PtTe2, ultrathin sheet / PBE+D3(BJ) / energy of formation -0.17 eV/atom